Computed values

When Li at the Mg position in CdHg₂MgTe₄ [I4̄2m] is calculated with DFT-HSE06 (remark: further charges may be stable), the transition level above valence band (+1/-1) is 0.12 eV and the transition level below conduction band (+1/-1) is 0.99 eV.
We ran r2SCAN+rVV10 on SrSnF4 [P4/nmm] and found that its layer electron affinity is 1.53 eV, its layer thickness between outermost nuclei is 7.66 Å, its layer strain when freed is 0.0 %, its layer spacing in the crystal is 10.27 Å and its shortest contact between layers is 3.95 Å.